Cu (copper) (space group No. 225), P_Cu–S_Cu defect pair, supercell of 108 sites, pair distance 4.44 Å, ideal sites 4.37 Å apart, 2 shared host neighbours | RPBE on rescaled r2SCAN geometries (remark: the same calculation in r2SCAN missed its lab check on indium's pairs in Cu and Ag) | binding energy Eb (positive values indicate an attractive interaction) -0.036 eV